{"compound": "CoPt", "space_group": "Pm-3m", "method": "LDA", "remark": "without LO-TO splitting", "highest phonon wavenumber at q = 0 (without LO–TO splitting) [cm^-1]": 215}
{"compound": "AlZrCN", "space_group": "No. 123", "system": "(001)-plane biaxial strain: -0.75%", "method": "PBE", "remark": "without LO-TO splitting", "highest phonon wavenumber at q = 0 (without LO–TO splitting) [cm^-1]": 583}
{"compound": "CuNi3", "space_group": "Pm-3m", "system": "at 8 GPa", "method": "PBE", "remark": "without LO-TO splitting", "highest phonon wavenumber at q = 0 (without LO–TO splitting) [cm^-1]": 334}
{"compound": "TaWSi4", "space_group": "No. 65", "system": "under uniaxial strain of -2.25% in the [001] direction, other dimensions fixed", "method": "PET-MAD-S 1.6 (machine-learned potential)", "remark": "without LO-TO splitting", "highest phonon wavenumber at q = 0 (without LO–TO splitting) [cm^-1]": 396}
{"compound": "GeSiO4", "space_group": "No. 65", "system": "+2% biaxial strain parallel to (001), zero out-of-plane strain", "method": "PBEsol", "remark": "without LO-TO splitting", "highest phonon wavenumber at q = 0 (without LO–TO splitting) [cm^-1]": 823}
{"compound": "CuPt-ordered InGaAs2", "space_group": "No. 160", "system": "-1.5% biaxial strain parallel to (0001), zero out-of-plane strain", "method": "PBE", "remark": "without LO-TO splitting", "highest phonon wavenumber at q = 0 (without LO–TO splitting) [cm^-1]": 241}
{"compound": "Li3Pb", "space_group": "No. 225", "method": "r²SCAN", "remark": "without LO-TO splitting", "highest phonon wavenumber at q = 0 (without LO–TO splitting) [cm^-1]": 339}
{"compound": "La3TiAl2O9", "space_group": "No. 123", "method": "MACE-MPA-0 (machine-learned potential)", "remark": "without LO-TO splitting", "highest phonon wavenumber at q = 0 (without LO–TO splitting) [cm^-1]": 666}